DFT results

At the DFT (LDA) level, WMoO4 (space group Cm) shows a formation energy per atom of -2.36 eV/atom.

According to MACE-MPA-0+D3(BJ) (machine-learned potential), β-cristobalite O2Si (space group I-42d) has a formation energy per atom of -2.99 eV/atom. As measured, O2Si (cristobalite) has a formation enthalpy of -909.5 kJ/mol (298 K, marked uncertain).

At the SevenNet-0+D3(BJ) (machine-learned potential) level, K5LiS6 (space group Amm2) (remark: doubtful: it relaxed to a cell whose proportions differ from the given one's by over 8%) shows a formation energy per atom of -1.03 eV/atom.

According to DFT-PBE, CoRu (space group Cmmm) has a formation energy per atom of 0.38 eV/atom.